{"compound": "Pb2CdO2BrCl", "space_group": "P-1, no. 2", "method": "r2SCAN+rVV10", "mean distance from Br to its 2 nearest neighbours [Å]": 2.867}
{"compound": "IrBr3", "space_group": "C2/m", "method": "r2SCAN+rVV10", "mean distance from Br to its 2 nearest neighbours [Å]": 2.491}
{"compound": "RbCdInI4Br2", "space_group": "C2, no. 5", "method": "r²SCAN", "mean distance from Br to its 2 nearest neighbours [Å]": 2.779, "mean distance from I to its 2 nearest neighbours [Å]": 2.956}